r²SCAN+rVV10 run on clean GaSb (110), reaction Zn (adatom) + Ga (top layer) → Zn (top layer) + Ga (adatom) (incorporation of an adatom), 1.58 nm² cell (remark: includes a rearrangement of the surface) finished: d_avg(Zn–host) for the Zn adatom's bonds = 2.62 Å